Calculated properties

## W on Si's site near the interface of SiO2 on Si(001) (model 3), 1.4 Å into the amorphous SiO2 from interface 2, at a site bonded to 4 O
DFT (r2SCAN) results
remark: one site in one model; shallow levels aren't counted
thermodynamically stable charge state across the entire band gap of Si: 0.00 e